Calculated properties

formula; case; functional; remark; Zn 2p3/2 core-level binding energy (CLBE, from the surface's pre-adsorption vacuum level, aligned to one measured peak) [eV]
fluorinated wurtzite ZnO(10-10) slab, 11.9 F per nm²; "surface Zn atom (bonded to 2 F and 2 O, and to Br of the adsorbate; 2.6 Å below the adsorbate-free surface's top heavy atom) beside reacted HBr (split into Br (on Zn) and H (on O)), areal coverage of 0.75 per square nanometer"; HSE06 ΔSCF on r2SCAN+rVV10 geometries; "its lab check passed, but had no case like this; the surface is metastable, as it has a lower form; its calibration, in a metal, may not carry over; other products may be lower"; 1028.77